Simulation summary

Compound, Space group, Case, Functional, Remark, Result
Cs4Sn(SH)3(SeH)3, R3c, -, hybrid DFT (HSE06), -, magnetic moment 0.0 μ_B/atom
ZnGaAlO4, Imma, (110)-oriented surface, DFT (r2SCAN), may be polar, γ_surf 2.0 J m⁻²
Ti5N4, I4/m, -, DFT (r2SCAN), -, ΔH_f -1.8 eV atom⁻¹
Li3ScO3, P1, -, r2SCAN+rVV10, -, magnetic moment 0.0 μ_B/atom
Ba3CaLaFe5O13, P4/mmm, -, r2SCAN+U, -, shear modulus 69 GPa; modulus of elasticity in tension 177 GPa
Co2Mn4O11, P-1, -, r2SCAN+U, -, energetic preference for ferromagnetism over the lowest-lying alternative ordering -15 meV per magnetic atom
NaZn5V5O17(SO4), P1, -, r2SCANh, -, calculated E_g^dir 3.75 eV; energy relative to competing phases 32 meV/atom
Ba4Ti2Nb10O17F2, I4/mmm, -, DFT (r2SCAN), -, V/N 14 Å3/atom
Mg6B14O26(SO4), R3, -, DFT-PBEsol, -, ρ 2.95 g/cc; energy relative to competing phases 16 meV/atom
ordered Cd0.25Zn0.75Te, I-42m, -, DFT (r2SCAN), -, compression modulus 47 GPa
NaGdCd10O8S4, P1, -, HSEsol, -, ΔH_f -1.1 eV atom⁻¹
CaAgTlIn, P21/m, -, DFT (r2SCAN), -, V/N 25 Å3/atom